Ba2Ca4AlPb (P-1) was studied in DFT-PBEsol, where its density of states within about 0.4 eV of the Fermi energy equals 0.866 states/eV per atom and its BaCa2Al–BaCa2Pb mixing energy (Cmcm endmembers as reference) equals 2.369 meV atom⁻¹.
Mn2CoS3O3 (Cm) was studied in rVV10, where its density of states within about 0.4 eV of the Fermi energy equals 0.501 states/eV per atom, its spin polarization near E_F equals 65.27 %, its largest local spin magnetic moment μ_spin equals 2.498 μ_B and its Mn2CoO6–Mn2CoS6 mixing energy (C2/m endmembers as reference) equals 88.80 meV atom⁻¹.
Within TM, SrPdGe3 (I4mm) is found to have a density of states within about 0.4 eV of the Fermi energy of 0.334 states/eV per atom.
Ca6InO8 (Fm-3m) was studied in DFT-PBEsol, where its density of states within about 0.4 eV of the Fermi energy equals 0.675 states/eV per atom.
Within GAM, Sr2NiPt5Ga8 (I4/mmm) (dopants on nearby sites) (remark: doubtful) is found to have a density of states within about 0.4 eV of the Fermi energy of 0.423 states/eV per atom.
Hf3Rh4In (R-3m) was studied in OFR2, where its density of states within about 0.4 eV of the Fermi energy equals 0.690 states/eV per atom.
A neutral Bi interstitial in Ca2BiSb (R3m) (supercell size: 32 atoms) was studied in HSE12s, where its density of states within about 0.4 eV of the Fermi energy equals 0.222 states/eV per atom.
Pd4Cu3Sn2 (C2/m) was studied in HISS, where its density of states within about 0.4 eV of the Fermi energy equals 0.247 states/eV per atom.